## fragmentation of a C6 chain adsorbed on Rh(211) into 2 surface-bound CCC species, chain-C6: a chain of bare carbon atoms
RPBE//rev-vdW-DF2 results
remark: not checked against measurements
ΔE of reaction with adsorbates at infinite separation: -0.13 eV